Computed values

Crystal  Space group  System  Theory  Remark  Surface energy γ [J/m²]
RbCaSb  P4/nmm  (100) surface, 10.7 Å film  HSE06  -  0.42
Ti4InGeN2  P-6m2, no. 187  (11-20) surface, 6.0 Å film  HSE06  doubtful: it includes the strain energy of another functional's geometry  1.87
WNi2Cu  P4/mmm, no. 123  (110) surface, 7.5 Å film  GGA-PBEsol  -  2.74
strontium peroxide  Cmcm, no. 63  (100) surface, 10.3 Å film  HSE12  doubtful: it includes the strain energy of another functional's geometry  0.39
WCrB2  I41md  (110) surface, 6.4 Å film  r²SCAN  -  2.76
cesium hydrosulfide  I4/m, no. 87  (101) surface, 6.0 Å film  rMS-RPBEl  doubtful: it includes the strain energy of another functional's geometry  0.08
Ni5Al  P-62m, no. 189  (10-10) surface, 7.4 Å film  HISS  doubtful: it includes the strain energy of another functional's geometry  1.29
Ga3As2Sb  Cmc21  (110) surface, 8.1 Å film  LDA  doubtful: it includes the strain energy of another functional's geometry  0.62
AgCl  P42/mnm  (100) surface, 3.5 Å film  GGA-PBEsol  -  0.10
ScTiTaO6  P42nm, no. 102  (100) surface, 7.1 Å film  SevenNet-0+D3(BJ) (machine-learned potential)  -  1.23
Ba2Al  C2/m, no. 12  (110) surface, 8.8 Å film  LDA  doubtful: it includes the strain energy of another functional's geometry  0.35
La2PdCuGe2  P-6m2, no. 187  (11-20) surface, 8.6 Å film  optB88-vdW  doubtful: it includes the strain energy of another functional's geometry  1.39
RuRhZnSn  F-43m, no. 216  (110) surface, 4.4 Å film  GGA-PBEsol  -  1.83
BaPd2Ga  P63/mmc, no. 194  (10-10) surface, 7.6 Å film  HSE06  doubtful: it includes the strain energy of another functional's geometry  0.96
RhCoPt2  R-3m  (11-20) surface, 6.7 Å film  PET-OMat-S (machine-learned potential)  -  2.27
IrRh2Pt  R-3m, no. 166  (11-20) surface, 4.1 Å film  HSE06  doubtful: it includes the strain energy of another functional's geometry  2.58
SrHfIr2Al  I-4m2, no. 119  (100) surface, 8.5 Å film  optB88-vdW  doubtful: it includes the strain energy of another functional's geometry  1.66
Pt5Pd3  P4/mmm  (110) surface, 5.9 Å film  optB88-vdW  doubtful: it includes the strain energy of another functional's geometry  2.01
AuHf  P4/nmm, no. 129  (001) surface, 6.3 Å film  GGA-PBEsol  -  2.79
Y2CrMnO6  P21/c  (010) surface, 5.6 Å film  HSE06  not the ground state  1.27
Li3LaAs2  P-3m1, no. 164  (10-10) surface, 14.9 Å film  PET-OMat-S (machine-learned potential)  -  1.00
Ti3W  Cmcm, no. 63  (001) surface, 4.4 Å film  HSE12s  doubtful: it includes the strain energy of another functional's geometry  2.12
YSc2Pd4Zn  R-3m, no. 166  (11-20) surface, 6.8 Å film  HSE06  doubtful: it includes the strain energy of another functional's geometry  1.17
HfAuAl  P-6m2  (11-20) surface, 11.0 Å film  MS1  -  1.84
WMo2AlN4  P3m1, no. 156  (11-20) surface, 4.4 Å film  r²SCAN  -  1.47
MnFe2Ni3  P4/mmm, no. 123  (101) surface, 9.5 Å film  PET-OMat-S (machine-learned potential)  -  2.37
Ag2In2Sn  P4/mbm, no. 127  (100) surface, 12.3 Å film  MACE-MPA-0 (machine-learned potential)  doubtful: the cells may differ in a second way, such as a distortion that only some of them made, so their differences needn't come from the stated change  0.43
Na2TlPS4  I-42m, no. 121  (100) surface, 3.5 Å film  SOGGA  doubtful: it includes the strain energy of another functional's geometry  0.31
Co3Si2  P-3m1  (10-10) surface, 9.7 Å film  HSE06  doubtful: it includes the strain energy of another functional's geometry  3.25
NiCu5  Amm2  (010) surface, 6.3 Å film  HSE06  doubtful: it includes the strain energy of another functional's geometry  1.58
CoSn4  Ccce, no. 68  (010) surface, 17.2 Å film  PET-OMat-S (machine-learned potential)  -  0.45
In3P2Sb  Cmc21, no. 36  (110) surface, 8.4 Å film  r²SCAN  -  0.49